DFT results

According to HSE06+BSE, calcite-type gallium orthoborate (fixed IrBO3 cell) has a reflectance at 589 nm of 9.937 % and a n at 589 nm of 1.921.

At the r2SCAN meta-GGA level, La3Cu4Al4 (space group I-43m) (on the lattice of La3Cu4Sn4) shows a reflectance at 589 nm of 61.75 %, a n at 589 nm of 2.650, a k at 589 nm of 3.794, a n at 193 nm of 0.967 and a k at 193 nm of 1.925.

According to TM, Sc2Pt3Pd3 (space group Pmmm, No. 47) has a reflectance at 589 nm of 60.01 %, a n at 589 nm of 5.326, a k at 589 nm of 3.641, a n at 193 nm of 1.133 and a k at 193 nm of 1.982.

At the HSE06+BSE level, SrPbSn2O6 (space group I-42m) (+3% biaxial strain in the (100) plane) shows a reflectance at 589 nm of 16.77 % and a n at 589 nm of 2.387.